First-principles data

Pt5Se4(001) on Ca3PN(110) was studied in r2SCAN+rVV10 (remark: this method failed a lab check: work of separation), where its work of separation equals 1.57 J m-2.